When ordered Ga0.5Al0.375In0.125As0.75Sb0.25 (Cm) is calculated with PBEsol+D3(BJ) (remark: doubtful: it includes the strain energy of another functional's geometry), the mixing energy relative to Ga2Al2As3Sb and Ga2In2As3Sb in the Cmm2 structure is 4.943 meV per atom.